zinc-blende InP [F-43m, no. 216], V_{P}–Sn_{In} pair, charge +1, spin 1/2, about Cs symmetry, nucleus: P with 3 In at 2.56 to 2.57 Å and 1 Sn at 2.61 Å, 4.91 Å from the atom with the most spin, mean of 2 alike by HSE06 (remark: this charge is never the stable one; the isotropic part lacks core polarization) => isotropic component of the phosphorus-31 hyperfine tensor 123 MHz, ³¹P dipolar HFC A_dip (A∥ = A_iso + 2A_dip) 15.2 MHz
zinc-blende GaP [F-43m], Ru on Ga's site, charge -1, spin 1, about C3v symmetry, nucleus: P with 4 Ga at 2.36 to 2.38 Å, 5.98 Å from the atom with the most spin, mean of 3 alike by r2SCAN on HSE06 geometries (remark: the ground state is unsure; the isotropic part lacks core polarization) => isotropic component of the phosphorus-31 hyperfine tensor 15.8 MHz, ³¹P dipolar HFC A_dip (A∥ = A_iso + 2A_dip) 1.17 MHz